| Compound | Symmetry | System | Theory | Remark | Result |
|---|---|---|---|---|---|
| amorphous In-Zn-O with In:Zn = 5:1 | - | In atom (neighbours O at 2.00, 2.05, 2.09 and 2.13 Å; nearest metal Zn at 3.16 Å; 3.96 Å from the defect) at interstitial H (charge +1; as a hydroxyl; nearest metals In at 2.6 Å, In at 2.7 Å, In at 2.8 Å, In at 2.9 Å and In at 3.1 Å) | LAK ΔSCF on r²SCAN geometries | not checked against measurements; a learned potential made the glass; without the cell's charged background, about 0.2 eV higher per unit of positive charge | ΔBE(In 3d) relative to the In mean in the defect-free film 0.13 eV |
| a-ZrO₂/a-Al₂O₃ stack | - | O atom (bonded to 3 Zr at 2.08 to 2.18 Å; 2.6 Å from the defect's centre; 4.5 Å into the amorphous ZrO2 from the other interface) at an O vacancy (charge 0; 5.5 Å into the amorphous ZrO2 from the interface) in a stack | HSE06 hybrid DFT | one small model of the interface | ground-state IAO charge of O -0.78 e |
| a shorted capacitor of tetragonal (P4mm) PbZr0.5Ti0.5O3 (001) between LaO-ended LaNiO3(001) electrodes | - | 17 cation planes thick, ending in (Zr,Ti)O2, ordered alloy, cubic perovskite LaNiO3 strained to fit the film, abrupt single-domain model, at the interface that the polarization points away from | r²SCAN+rVV10 | not checked against measurements; the electrode is strained by up to 5.1% | interface distance d from the film's terminal cations to the electrode's first atomic layer 2.09 Å; vertical buckling in the electrode's terminating layer at the interface 0.07 Å; electrode Bader charge (half nearest the interface) 1.95 e/nm²; average net Bader charge of the outermost O in the film -1.33 e; maximum O–cation rumpling at the film's termination (positive for O outward) 0.31 Å |
| amorphous In-Ga oxide (In:Ga = 1:1) | - | O atom (bonded to 3 In at 2.05 to 2.13 Å), defect-free, quenched sample 7 | r²SCAN with semicore states | such values missed their lab check; a learned potential made the glass | ¹⁷O NMR quadrupolar coupling parameter C_Q 5.03 MHz |
| amorphous InGaZnO4 (cooled at 270 K/ps) | - | O atom (bonded to 2 In and 1 Ga; to 3 In and 1 Ga without the defect; 2.87 Å from the defect) at an O vacancy with one H 4.6 Å away (charge +1; as H on metal; the missing O was bonded to 1 In and 3 Zn; the metals nearest to the vacant site are Zn at 1.9 Å, Zn at 2.3 Å, In at 2.6 Å, Zn at 2.9 Å and Ga at 3.2 Å) | HSE06 on r²SCAN geometries | such values missed their lab check; a learned potential made the glass; includes a lasting rearrangement of the glass | ¹⁷O NMR quadrupolar coupling parameter C_Q 5.79 MHz |
| Zr₂Al₂O₇ with an amorphous structure | - | reaction Zr-O + H2 → Zr-H + H-O of one molecule with one Zr-O bond, at one 2.21 Å bond picked as typical, with the attacked Zr bonded to 7 O, and the leaving O to 2 Al and 1 Zr at angles of 97° and 139° to the bond, before the molecule comes | r²SCAN+rVV10 | a learned potential made the glass | net Bader charge of the zirconium atom under attack 2.68 e; Bader charge q(O) of the leaving atom -1.58 e |
| titanium silicon carbide | P6₃/mmc | Mg_Ti defect, lowest-energy inequivalent site | r2SCAN meta-GGA | not checked against measurements | dissolution energy of Mg with elemental bulk Mg and Ti as reference states 2.74 eV |
| zircon-type ZrSiO₄ | - | Re_Si defect | r2SCAN meta-GGA | this charge state isn't settled | nearest-neighbour Re–O distance, charge state -1 1.90 Å; displacement of Re from the lattice site in charge state -1 0.00 Å |
| molybdite (molybdenum(VI) oxide) | - | Se_O defect, substitutional on Wyckoff letter c (multiplicity 4), molybdenum coordination number 1, mean neighbour distance 1.67 Å | r²SCAN+rVV10 with HSE06 band edges | not converged with the cell's size; an unsure finite-size correction; a lower state may be missing | ZPL energy for electron capture by the +6 charge state 1.64 eV; lattice relaxation energy for electron capture by the +6 charge state 0.31 eV; mean phonon energy E_ph for capture of an electron by the +6 charge state 62 meV; HR factor S, lower limit (e⁻ capture, charge state +6) 5.0; classical electron capture barrier for charge state +6 1.40 eV; photoluminescence linewidth at 300 K for recombination of a conduction-band electron with the defect in charge state +6 0.36 eV |
| O vacancy with added H near the amorphous HfO₂/amorphous Al₂O₃ interface | - | depth in a-Al₂O₃ = 0.9 Å, relative to interface 1 | r2SCAN meta-GGA | one site in one model; a lower structure may be missing; not checked against measurements | passivation reaction energy referenced to H₂ molecules, with the Fermi level at mid-gap of amorphous HfO₂ (negative = exothermic) -0.76 eV |
| periclase (magnesium oxide) | - | Li_Mg-N_O complex, charge +3, Cs symmetry, local vibrational mode: the 3rd highest of 3, shared by the defect's Li and N | PBEsol at r²SCAN's lattice | its lab check passed, but had no case like this | harmonic vibrational wavenumber 747 cm^-1 |
| rearranged form of bare C54-TiSi2(001), after adsorbing 7.7 Br per nm² | - | reaction Br(g) → Br(surface), 1.57 nm² cell | rev-vdW-DF2//r²SCAN+rVV10 | not checked against measurements; a rebuilt layer, which a real surface needn't reach | mean reaction energy between zero coverage and this coverage -3.24 eV |
| ZnSe (F-43m) with As on 3.12% of the Se sites (6.9×10²⁰ cm⁻³) | - | periodic array of neutral dopants, at the undoped r2SCAN lattice, no spin-orbit coupling | TASK on r²SCAN geometries | the same calculation in HSE06 missed its lab check; the mass is rough, as the band is strongly mixed | optical effective mass of holes m*_opt 0.725 m_0; plasma energy E_p without background dielectric screening 1.14 eV |
| m-zirconium dioxide | - | Ge_Zr-V_O complex, charge -1, spin 1/2, on the O site with 3 Zr at a mean 2.09 Å, about C1 symmetry, nucleus: Zr with 6 O at 2.04 to 2.28 Å, 2.89 Å from the atom with the most spin | HSE06 hybrid DFT | - | spin-up minus spin-down electron count in the atom's Voronoi cell 0.172 electrons; integrated s spin density inside the atomic PAW sphere 0.014 electrons; p contribution to the site's PAW-sphere spin magnetisation 0.005 electrons; d-orbital spin population in the atom's PAW sphere 0.095 electrons; f-orbital spin population in the atom's PAW sphere 0.001 electrons |
| 4H-silicon carbide | P6₃mc | Be_Si-Ti_Si complex, at the h site of Si and the k site of Si, spin moment 1 μB in charge state -1 and 0 μB in charge state -2 | r2SCAN meta-GGA | such values missed their lab check | reorganization energy in charge state -1, from the optimized geometry of charge state -2 0.24 eV; mean number of phonons emitted (Huang–Rhys factor) on relaxing in charge state -1 from the charge -2 geometry 3.8; energy of the effective phonon mode at charge -1, 1D configuration coordinate for the -1/-2 transition 48 meV; reorganization energy in charge state -2, from the optimized geometry of charge state -1 0.57 eV; mean number of phonons emitted (Huang–Rhys factor) on relaxing in charge state -2 from the charge -1 geometry 7.3; energy of the effective phonon mode at charge -2, 1D configuration coordinate for the -1/-2 transition 73 meV |
| uncharged aqueous species [Zr(C₆H₄NO₂)(OH)₃(H₂O)] | - | distorted octahedral, singlet, ligand bound by 1 carboxyl O and 1 ring N; ligand, in any protonation state: picolinate | B3LYP-D4/C-PCM with no outer waters | - | bond length r(Zr–O) to the ligand's carboxyl group 2.166 Å; distance from the Zr center to the ligand's coordinated ring nitrogen 2.408 Å; shortest zirconium–hydroxide bond length 1.992 Å; longest Zr–OH bond 2.004 Å; distance between zirconium and the coordinated water oxygen 2.365 Å |
| amorphous In-Ga-Zn oxide (In:Ga:Zn = 2:1:1) | - | H atom (of a hydroxyl; nearest O at 0.981 and 2.10 Å; its O has Zn at 2.04 Å (which has 4 O), In at 2.19 Å (5 O), In at 2.48 Å (6 O)) at interstitial H (charge -1; as a hydroxyl; nearest metals Zn at 2.6 Å, In at 2.7 Å, In at 3.0 Å, In at 3.1 Å and In at 3.1 Å) | r2SCAN meta-GGA | such values missed their lab check, which had only other elements; a learned potential made the glass; metals trap two of the electrons, and in HSE06 such forms are almost never as stable as charge +1; includes a lasting rearrangement of the glass | ²H NMR quadrupolar coupling parameter C_Q 0.250 MHz; electric field gradient asymmetry parameter 0.06 |
| V interstitial in a-W₆₄B₂₀N₁₆ | - | initially placed in the largest voids and relaxed, averaged over sites | RPBE on r²SCAN geometries | not checked against measurements; a learned potential made the glass | solution energy with respect to elemental bulk V -0.36 eV |
| hydroxylated monoclinic HfO2(001), with 7.6 bridging OH per nm² | - | surface O atom (bonded to O and 3 Hf; 2.2 Å below the adsorbate-free surface's top heavy atom) beside reacted F2 (split into 2 × F (on Hf)), coverage 0.95 per nm² | r²SCAN on r²SCAN+rVV10 geometries | other products may be lower; less sure, as electrons probably drifted into a level that the hole pulls down | Bader charge on O in the core-hole state, including the charge of the hole -0.40 e |
| OH-terminated anatase TiO₂(001) (4.7 terminal OH nm⁻²) | - | O atom (in F2HOTi; bonded to H and Ti, and to Ti of the surface; donating an H bond to O) of the adsorbed product of the step O-TiF3* + H2O → O-TiF2(OH)* + HF (earlier: TiF4 binds at O-H and loses F as HF), 0.78 nm⁻² coverage | r²SCAN on r²SCAN+rVV10 geometries | the real surface's full reconstruction is left out; the product may have lower forms | ground-state q_Bader(O) -1.25 e; Bader charge on O in the core-hole state, including the charge of the hole -0.82 e; extra electrons in the adsorbate's Bader volumes with the core hole relative to the ground state (overestimate of charge transfer) 0.34 |
| NH₃ on Ru/Si-terminated RuSi(110) (CsCl type) with 10.3 Si/nm² precoverage | - | surface cell area 0.97 nm² | r²SCAN+rVV10//rev-vdW-DF2 | the same calculation in rev-vdW-DF2 missed its lab check on clean surfaces | binding energy to the surface (negative if bound) -0.82 eV; adsorption energy relative to that on the clean surface (positive = destabilized) 0.28 eV |
| otherwise H-covered Si(001)-2×1 | - | band of the Ge-Si stretch of SiH3 bonded to Ge (one mode per cell) at the reacting site after the step SiH3Cl(g) → SiH3* + Cl* (at the two atoms of one dimer (bare Ge and bare Ge)), 2.4 nm² cell | DFT (PBEsol) | the product may have lower forms | ω_harm 342 cm^-1 |
| amorphous Ga-Zn-O with Ga:Zn = 1:5 | - | O atom (bonded to 1 Ga and 2 Zn; 3.96 Å from the defect) at interstitial H (charge +1; as a hydroxyl; nearest metals Zn at 2.4 Å, Ga at 2.5 Å, Zn at 2.6 Å, Ga at 2.6 Å and Zn at 2.8 Å) | LAK on r²SCAN geometries | such values missed their lab check; a learned potential made the glass | ¹⁷O NMR quadrupolar coupling parameter C_Q 4.52 MHz |
| amorphous In-Ga-O with In:Ga = 1:2 | - | O atom (bonded to 3 Ga; 3.49 Å from the defect) at an O vacancy (charge +2; the missing O was bonded to 2 Ga; nearest metals Ga at 1.9 Å, Ga at 2.7 Å, Ga at 2.8 Å, In at 2.8 Å and Ga at 3.1 Å) | r2SCAN meta-GGA | such values missed their lab check; a learned potential made the glass | ¹⁷O NMR quadrupolar coupling parameter C_Q 3.91 MHz; electric field gradient asymmetry parameter 0.39 |